r²SCAN gives HfO₂ (hafnium oxide) in P4₂/nmc (uniaxially strained by -1% along [110]) an average Poisson strain of 0.220 %.

r²SCAN predicts that Hf2ZrRh in P4/mmm (+0.8% uniaxial strain along [110]) has an average Poisson strain of -0.288 %.

HSE06 predicts that kesterite ZnAg₂SiS₄ (uniaxially strained by +0.8% along [110]) has an average Poisson strain of -0.283 %.

r²SCAN gives SnRhSr in P4/nmm (uniaxially strained by +1% along [110]) an average Poisson strain of -0.307 %.